HSE06 gives the (11-2) surface plane of GeLiO5Ta [C2/c, monoclinic] (O-terminated, with O and Li beneath, from the bulk band edges) a VBM depth below vacuum of 8.8 eV.
r2SCAN gives the (001) surface plane of GeHg2P4Si [I-4, tetragonal] (terminated by a half layer of P, with HgGe beneath, from the bulk band edges) a VBM depth below vacuum of 5.3 eV.